Computed values

We ran r²SCAN on Ta5VCN5 (P3m1) and found that its near-Fermi-level density of states (DOS, window half-width ≈ 0.4 eV) is 0.278 states/eV per atom.